Task: estimate the PET-OMat-S (machine-learned potential) result for a neutral C vacancy in NbC (space group F-43m) (32-atom cell, C-rich).
Answer: formation energy 1.14 eV

Task: estimate the PBEsol result for the (11-20) surface of FeCo5 (space group P-6m2) (7.4 Å film).
Answer: net magnetic moment 1.85 μB per atom

Q: What does PBE give for Al5Cr (space group P6_322)?
A: The density of states within about 0.4 eV of the Fermi level is 0.318 states/eV per atom.

Q: What does PET-OMAD-S (machine-learned potential) give for Zr3CN2 (space group Immm)?
A: The volume is 12.1 Å³ per atom.

Q: What does LDA give for Al substituting for Zr in Zr2GeSiO8 (space group P-4m2) (1 in 4)?
A: The net spin moment of the cell is 1 μB and the largest spin moment on one atom is 0.181 μB.

Task: estimate the MACE-MPA-0+D3(BJ) (machine-learned potential) result for SnSi2O6 (space group C2).
Answer: energy of mixing from SiO2 and SnO2 in the P3121 structure 4.905 meV/atom

Q: What does SevenNet-0 (machine-learned potential) give for NbTaHfTiO8 (space group P-1)?
A: The formation energy is -2.93 eV per atom.

Q: What does r2SCAN give for Si-site As in orthorhombic platinum silicide (on 1 of 16 sublattice sites)?
A: The density of states within about 0.4 eV of the Fermi level is 0.255 states/eV per atom.